First-principles data

Calculations on Zr3Zn4Al2 in C2/m with DFT (r2SCAN) yield an avg. Bader vol. (Zr) of 16.0 Å^3, an avg. Bader vol. (Zn) of 19.5 Å^3 and an avg. Bader vol. (Al) of 14.9 Å^3. Calculations on orthorhombic As₂GeZr₃ in Immm, No. 71 with DFT (r2SCAN) yield a L* value of 72, an a* of -2, a color parameter b* of -3 and a chroma C* of 4.